Computed values

We ran r2SCAN+U on Nb-1212 (NbCu2GdSr2O8) (I4/mcm, #140) and found that its bulk elastic modulus is 142 GPa. We ran r2SCAN+U on CoCs2O3 (Cmce, #64) and found that its bulk elastic modulus is 31 GPa. When MnP-type VAs (Pnma, #62) is calculated with PBEsol, the bulk elastic modulus is 157 GPa. We ran r²SCAN on NbZrB2 (Amm2, #38) and found that its bulk elastic modulus is 219 GPa.